Simulation summary

Crystal, Symmetry, Case, Functional, Remark, Result
TiHfCN(11-20), R3m, 9.4 Å thick film, DFT-PBEsol, -, mean distance to the nearest neighbour 2.087 Å; distance between the film's outermost nuclei 7.827 Å; shortest distance between two atoms 1.990 Å
CaPbF4, P21/m, "(010) surface, 3.8 Å film", DFT-PBEsol, -, ionization energy 7.1 eV
t-ZrO2, -, "neutral O self-interstitial, O-rich limit, 48-atom supercell", DFT-PBE, doubtful: it includes the strain energy of another functional's geometry, formation energy 2.3 eV
In2ScGaZn2O8, Pm, -, DFT-PBE, doubtful: it includes the strain energy of another functional's geometry, energy of mixing from InGaZnO4 and InScZnO4 in the R3m structure 1.503 meV/atom